DFT results

Calculations on Pbca HfO2(011) on Fm-3m Au(111) with r²SCAN+rVV10 (remark: this method missed its lab check) yield an out-of-plane high-frequency dielectric constant of the film of 4.80.